Simulation summary

Calculations on BaBe2B2O6 in Fddd with r²SCAN yield a peak center of the strongest Raman line of 1031 cm^-1, a percentage of the total Raman spectral area in the strongest line of 19, an absolute Raman scattering efficiency of the strongest line of 9.8 ×10⁻⁹ per cm per sr, a Raman efficiency summed over all modes of 51 ×10⁻⁹ per cm per sr and a ⟨ε∞⟩ of 2.83.
With r2SCAN+rVV10 and r2SCAN, we obtain for cesium telluride (Cs2Te2) in Pbam a peak center of the strongest Raman line of 174 cm^-1, a percentage of the total Raman spectral area in the strongest line of 44, an absolute Raman scattering efficiency of the strongest line of 7300 ×10⁻⁹ per cm per sr, a Raman efficiency summed over all modes of 17000 ×10⁻⁹ per cm per sr and a ⟨ε∞⟩ of 5.03.